First-principles data

1. NiSi in Pnma, interstitial Br, most stable site, Br takes a site of Si and pushes that atom out, Br next to 6 Ni and 3 Si, one Si atom moved from its own site to a site of Ni, host Ni displaced off the lattice sites, Br taken from HBr with release of H2: RPBE on rescaled r²SCAN geometries (remark: not checked against measurements; the small cell strains the interstitial, raising its energy) solution energy E_sol excluding zero-point energy 5.75 eV, solution energy including r2SCAN zero-point energy 5.75 eV
2. Ru2Al3 in I4/mmm, W on Ru's site: PBEsol on r²SCAN geometries (remark: not checked against measurements) W impurity formation energy, referenced to bulk W and bulk Ru 2.33 eV
3. additional nickel atom in the amorphous Nb2O5 matrix, charge +3, Fermi level at mid-gap, mean over cells' lowest sites: HSE06 on r²SCAN geometries (remark: not checked against measurements; a learned potential made the glass) solution energy (atomic Ni reference) -5.14 eV
4. Ta5N6 in P63/mcm, Sb substitutional on N: optB86b-vdW on r²SCAN geometries (remark: not checked against measurements) solution energy of Sb relative to bulk Sb and N2 7.14 eV
5. TiB2 in P6/mmm, Ge substitutional on B, rich limits set by the pure elements or spontaneous vacancies, ignoring other compounds: PBEsol on r²SCAN geometries (remark: not checked against measurements; may not be converged with the cell's size) dissolution energy of Ge from bulk Ge (Ti-rich) 2.60 eV, dissolution energy of Ge from bulk Ge (B-rich) 4.30 eV
6. an extra Au atom in fluorosilicate glass (SiOF) with 7% F, charge -1, Fermi level at mid-gap, mean over cells' lowest sites: DD-PBE0 on r²SCAN geometries (remark: not checked against measurements; the glass is a bond-switching model) solution energy (atomic Au reference) 2.21 eV
7. ZrC in Fm-3m, interstitial F, most stable site, F taken from F2 gas: r²SCAN+rVV10 on rescaled r²SCAN geometries (remark: not checked against measurements) solution energy E_sol excluding zero-point energy -0.93 eV, solution energy including r2SCAN zero-point energy -0.91 eV
8. additional iridium atom in the amorphous HfAl2O5 matrix, charge +2, Fermi level at mid-gap, mean over cells' lowest sites: r2SCAN meta-GGA (remark: not checked against measurements; a learned potential made the glass; the glass settled further in some cells) solution energy referenced to bulk Ir 3.39 eV, solution energy (atomic Ir reference) -3.72 eV
9. additional tin atom in the amorphous TiB2 matrix, relaxed from the largest voids, mean over sites: PBEsol on r²SCAN geometries (remark: not checked against measurements; a learned potential made the glass; an estimate, as the glass settled further at some sites; the glass settled further at some sites) solution energy referenced to bulk Sn 1.26 eV
10. OsAl in Pm-3m, Hf substitutional on Os: RPBE on r²SCAN geometries (remark: not checked against measurements) Hf impurity formation energy, referenced to bulk Hf and bulk Os 0.09 eV
11. Pd2Si in P-62m, interstitial B atom, most stable site, B taken from α-rhombohedral B: RPBE on rescaled r²SCAN geometries (remark: not checked against measurements) solution energy E_sol excluding zero-point energy 0.97 eV
12. NiSi2 in Fm-3m, Sn substitutional on Si: r2SCAN meta-GGA (remark: not checked against measurements) Sn impurity formation energy, referenced to bulk Sn and bulk Si 1.30 eV
13. RuSi in Pm-3m, Ga substitutional on Ru, rich limits set by the pure elements or spontaneous vacancies, ignoring other compounds: optB86b-vdW on r²SCAN geometries (remark: not checked against measurements; may not be converged with the cell's size) dissolution energy of Ga from bulk Ga (Ru-rich) 3.28 eV, dissolution energy of Ga from bulk Ga (Si-rich) 2.68 eV
14. additional titanium atom in the amorphous Ru50Zr50 matrix, relaxed from the largest voids, mean over sites: RPBE on r²SCAN geometries (remark: not checked against measurements; a learned potential made the glass) solution energy referenced to bulk Ti -0.09 eV
15. ZrB2 in P6/mmm, Bi substitutional on Zr, rich limits set by the pure elements or spontaneous vacancies, ignoring other compounds: RPBE on r²SCAN geometries (remark: not checked against measurements; may not be converged with the cell's size) dissolution energy of Bi from bulk Bi (Zr-rich) 7.99 eV, dissolution energy of Bi from bulk Bi (B-rich) 5.00 eV
16. additional yttrium atom in the amorphous Ru50Ti50 matrix, relaxed from the largest voids, mean over sites: r2SCAN meta-GGA (remark: not checked against measurements; a learned potential made the glass; the glass settled further at some sites) solution energy referenced to bulk Y 0.34 eV, E_sol at the saddle point of the easiest hop, referenced to bulk Y 2.00 eV
17. Ni3Si in Pm-3m, interstitial Cr atom: PBEsol on r²SCAN geometries (remark: not checked against measurements; it pushes an atom of Ni off its site) solution energy of Cr relative to bulk Cr 4.54 eV
18. MoSi2 in I4/mmm, interstitial Be atom: optB86b-vdW on r²SCAN geometries (remark: not checked against measurements; may not be converged with the cell's size) solution energy of Be relative to bulk Be 1.92 eV
19. NbAl3 in I4/mmm, Ta on Al's site, the lowest of the inequivalent sites: PBEsol on r²SCAN geometries (remark: not checked against measurements) Ta impurity formation energy, referenced to bulk Ta and bulk Al 1.38 eV
20. ZrSi2 in Cmcm, Cr substitutional on Si, the lowest of the inequivalent sites: PBEsol on r²SCAN geometries (remark: not checked against measurements) Cr impurity formation energy, referenced to bulk Cr and bulk Si 1.88 eV
21. extra bismuth atom in porous organosilicate glass (SiCOH) with a 2:3 methyl-to-Si ratio, charge -1, Fermi level at mid-gap, mean over cells' lowest sites: HSE06 on r²SCAN geometries (remark: not checked against measurements; the glass is a bond-switching model) solution energy (atomic Bi reference) 2.18 eV
22. Ta2AlC in P63/mmc, Si on Ta's site: PBEsol on r²SCAN geometries (remark: not checked against measurements) Si impurity formation energy, referenced to bulk Si and bulk Ta 3.47 eV
23. HfC in Fm-3m, interstitial Ti atom: PBEsol on r²SCAN geometries (remark: not checked against measurements) solution energy of Ti relative to bulk Ti 7.28 eV
24. Ti2AlN in P63/mmc, Ag substitutional on Al: RPBE on r²SCAN geometries (remark: not checked against measurements) Ag impurity formation energy, referenced to bulk Ag and bulk Al 1.06 eV